Computed values

Q: What does rVV10 give for Mn2AsPSe8 (space group P-1)?
A: The density of states within about 0.4 eV of the Fermi level is 0.381 states/eV per atom, the spin polarisation near the Fermi level is 1.64 %, the highest zone-centre vibration of the computed cell is 302.8 cm⁻¹, the largest spin moment on one atom is 2.701 μB and the energy of mixing from MnAsSe4 and MnPSe4 in the C2/m structure is 3.030 meV/atom.

Q: What does DFT (PBEsol) give for Ca2Pd3Zn (space group R-3m)?
A: The formation energy is -0.7 eV per atom.

Task: estimate the DFT (PBEsol) result for Al4N3P (space group P-43m) (+2.25% (001) biaxial strain) (remark: without LO-TO splitting).
Answer: highest zone-center phonon 564 cm⁻¹

Q: What does DFT (r2SCAN) give for Pd4GeSi (space group P4mm) (in the unit cell of Ni4GeSi)?
A: The mean distance to the nearest neighbour is 2.219 Å and the mean distance from the Pd site to its first shell of neighbours is 2.512 Å.

Q: What does DFT (LDA) give for PbFCl-type LaSeF?
A: The elastic Debye temperature is 322.8 K.

Q: What does hybrid DFT (HSE06) give for barium gold hydride (BaAuH3) (space group R3m)?
A: The formation energy is -0.4 eV per atom.

Q: What does DFT (PBEsol) give for In4Al2NSb5 (space group Pm)?
A: The elastic Debye temperature is 209.7 K.

Q: What does DFT (r2SCAN) give for CMo2 (space group P-3m1) ((10-10)-plane biaxial strain: +1.5%, cell clamped out of plane) (remark: without LO-TO splitting)?
A: The highest zone-center phonon is 588 cm⁻¹.

Q: What does hybrid DFT (HSE06) give for gold cadmium iodide (Au2CdI4) (space group I-42m)?
A: The volume is 38 Å³ per atom.

Q: What does DFT (r2SCAN) give for the Ti-Zr-Cu compound TiZrCu2 (space group P4mm) (in the unit cell of HfZrCu2)?
A: The density of states within about 0.2 eV of the Fermi level is 0.665 states/eV per atom and the mean Fermi velocity is 3.826 10⁵ m/s.

Q: What does GFN1-xTB (tight binding) give for Ge7Si3 (space group R3m)?
A: The volume is 24 Å³ per atom.

Task: estimate the DFT (PBEsol) result for Cd2Si (space group Fm-3m).
Answer: lowest optical phonon at the zone centre (negative if imaginary) 103.0 cm⁻¹